With HISS, we obtain for a Ge dangling bond backed by two Si and one Ge near the interface of SiO₂ on relaxed Si₀.₇₅Ge₀.₂₅(001) (1.4 Å into the Si0.75Ge0.25 from interface 1, total charge 0, reaction: Ge• + H2 → Ge-H + H) (remark: one path at one site in one model; the released atom ends up bonded, not free; an end point may not be fully relaxed; the same calculation in HSE06 missed its lab check) a reverse activation energy of 0.92 eV.
With ωB97M-V//ωB97X-D3(BJ), we obtain for the gas-phase dissociative ionization e⁻ + ZrCl4(py) → ZrCl3(py) + Cl⁺ + 2 e⁻ (py: pyridine) (remark: not checked against measurements) a thermodynamic threshold (T = 0 K) of 17.63 eV.